Compound  Symmetry  Case  Functional  Remark  Result
Hf3SeS5  R3  -  PET-OMat-S+D3(BJ) (machine-learned potential)  -  lowest optical phonon frequency at Γ (imaginary shown as negative) 52.95 cm⁻¹
KRbNaInF6  F-43m  -  r2SCAN+D3(BJ)  -  volume per atom 15.5 Å^3/atom
ordered Cd0.5Zn0.5O  C222  -  r²SCAN  without LO-TO splitting  maximum zone-center phonon frequency (no LO-TO splitting) 530 cm⁻¹
TiRhP  F-43m  -  HSE  -  calculated direct gap Eg,dir 2.848 eV; orientationally averaged effective hole mass (harmonic average) 0.515 m_0
Co2NiAl  P4/mmm  -  GGA-PBEsol  -  calculated bandgap 0.00 eV
VS2  P4_2/mnm  -  DFT-LDA  -  calculated bandgap 0.00 eV
Ag3Tl3TeSe5  Cm  -  GGA-PBEsol  -  heat of formation -0.13 eV per atom
Ge2Si2C  R3m  +2.4% (0001) biaxial strain  GGA-PBEsol  -  volume per atom 17.3 Å^3/atom